Simulation summary

Formula & Space group & Functional & Remark & net magnetic moment μ [μB per atom] \\
\hline
KNaC2 & P213 & DFT-r2SCAN & - & 0.00 \\
Cr3F8 & P-1 & r2SCAN+U & the magnetic order is undecided & 0.00 \\
RbGaH2 & Pnma & DFT-HSE06 & - & 0.00 \\
NaSnF3 & R3c & HSE06+D3 & - & 0.00 \\